We ran PBE on ferroelectric LiNbO3 (R3c) and found that its elastic constant C44 is 47.72 GPa, its Poisson's ratio (Hill average) is 0.270, its longitudinal speed of sound in a polycrystal is 6.317 km/s, its transverse speed of sound in a polycrystal is 3.546 km/s and its elastic Debye temperature is 530.3 K. Measurements on it find a C44 of 60 GPa (trigonal, 298 K), a Poisson's ratio of 0.25, a longitudinal speed of sound of 6.6 km/s (single crystal), a transverse speed of sound of 3.777 km/s (trigonal, single crystal, 293 K, Hill average of single-crystal constants, adiabatic, resonance) and a Debye temperature of 560 K (hexagonal, single crystal).
We ran PET-OMat-S (machine-learned potential) on ZnHg$_2$Cd$_3$Te$_6$ (#156) and found that its elastic constant C44 is 12.05 GPa.